1. TlCaScCl6 (space group P-31c): r2SCAN+rVV10 volume 29.6 Å3/atom
2. Rh(O2)F4 (space group P-1): r2SCAN+rVV10 volume 13.9 Å3/atom
3. Li4Re3O8 (space group R-3m): DFT (r2SCAN) volume 10.0 Å3/atom
4. Cs2PdPo2 (space group Immm): r2SCAN+rVV10 volume 40.2 Å3/atom
5. Pd2Pt2Sn (space group C2/m, No. 12): DFT (r2SCAN) volume 15.9 Å3/atom
6. Na2USn2S6 (space group C2/m, No. 12): r2SCAN+rVV10 volume 24.7 Å3/atom
7. AgAuZn5 (space group P4/mmm, No. 123): DFT (r2SCAN) volume 16.1 Å3/atom
8. AgAsO4 (space group C2/c): DFT (r2SCAN) volume 15.0 Å3/atom
9. Na2IrCuH6 (space group P-3m1, No. 164): DFT (r2SCAN) volume 11.3 Å3/atom
10. NaCuRhF6 (space group P4_2nm, No. 102): r2SCAN+U volume 12.1 Å3/atom
11. La7GeBi2N2 (space group I4/mmm): r2SCAN+rVV10 volume 27.8 Å3/atom
12. BaZnSiS4 (space group Fdd2, No. 43): r2SCAN+rVV10 volume 24.5 Å3/atom